Calculated properties

| crystal | space group | case | theory | A_iso(¹³C) [MHz] | axial component b of the carbon-13 hyperfine tensor (A∥ = a + 2b) [MHz] | spin-up minus spin-down electron count in the atom's Voronoi cell [electrons] |
|---|---|---|---|---|---|---|
| cubic diamond (C) | - | substitutional Cr, charge 0, spin 1, about Td symmetry, nucleus: C with 4 C at 1.52 to 1.55 Å, 3.92 Å from the atom with the most spin, mean of 12 alike | DD-PBE0 on HSE06 geometries | -0.43 | 0.25 | -0.001 |
| 4H-SiC | P6₃mc, hexagonal | Hg-for-Si substitution, 4H polytype, charge -1, spin 1/2, on the hexagonal site of Si, about C1 symmetry, nucleus: C with 4 Si at 1.88 to 1.89 Å, 2.87 Å from the atom with the most spin | PBEsol on HSE06 geometries | 9.96 | 8.14 | 0.072 |